Computed values

amorphous Si71P15Zr14 oxide by r2SCAN+rVV10 (remark: a learned potential made the glass) => amorphous limit of thermal conductivity (Cahill–Pohl) at 300 K 0.99 W/m-K, high-temperature limit of the Cahill-Pohl minimum thermal conductivity 1.1 W/m-K, longitudinal wave velocity 5.39 km/s, shear sound velocity 3.25 km/s
amorphous Si30B42N19O9 (at.%, mass density 2.638 g cm⁻³) by r2SCAN+rVV10 (remark: a learned potential made the glass) => hydrostatic pressure 1.6 GPa
amorphous SiO2–GeO2 (95 mol% SiO2, 5 mol% GeO2) by r2SCAN+rVV10 (remark: a learned potential made the glass; the cells have voids) => harmonic c_V at 500 K 0.938 J/(g K), harmonic c_V at 600 K 1.00 J/(g K)
amorphous Ge44Sb19Se37 (at.%) by r2SCAN+rVV10 (remark: a learned potential made the glass; its conductivities tend to be high) => amorphous limit of thermal conductivity (Cahill–Pohl) at 300 K 0.38 W/m-K, high-temperature limit of the Cahill-Pohl minimum thermal conductivity 0.39 W/m-K, longitudinal wave velocity 2.93 km/s, shear sound velocity 1.65 km/s